Simulation summary

LiCaHg (Imm2), wavelength: 633, thickness: 10
functional: PBEsol, for the best-conducting or the mean polarisation
remark: above a zero of ε1 at 3.51 eV that is too damped to count
energy of the lowest plasmon for the best-conducting or the mean polarisation: 6.83 eV

tetragonal BaZnGeF (P4/nmm)
functional: r²SCAN+rVV10, for the best-conducting or the mean polarisation
energy of the lowest plasmon for the best-conducting or the mean polarisation: 1.43 eV

trigonal PbZn₂S₂ (P3m1), wavelength: 555, thickness: 200
functional: PBEsol, for the best-conducting or the mean polarisation
remark: above a zero of ε1 at 0.48 eV that is too damped to count
energy of the lowest plasmon for the best-conducting or the mean polarisation: 1.72 eV

tetragonal CaMgPb₂ (P4/mmm)
functional: r²SCAN, for the best-conducting or the mean polarisation
energy of the lowest plasmon for the best-conducting or the mean polarisation: 12.06 eV

α-Nb₂C (Pnma)
functional: r²SCAN, for the best-conducting or the mean polarisation
remark: above a zero of ε1 at 0.37 eV that is too damped to count
energy of the lowest plasmon for the best-conducting or the mean polarisation: 20.95 eV

YIrP (I41md), wavelength: 1240, thickness: 10
functional: r²SCAN, for the best-conducting or the mean polarisation
energy of the lowest plasmon for the best-conducting or the mean polarisation: 18.46 eV

monoclinic Nb₂Se (C2/m)
functional: r²SCAN, for the best-conducting or the mean polarisation
energy of the lowest plasmon for the best-conducting or the mean polarisation: 21.85 eV

tetragonal BaRh₂B₂ (I4/mmm), wavelength: 633, thickness: 10
functional: PBEsol, for the best-conducting or the mean polarisation
remark: above a zero of ε1 at 1.15 eV that is too damped to count
energy of the lowest plasmon for the best-conducting or the mean polarisation: 11.72 eV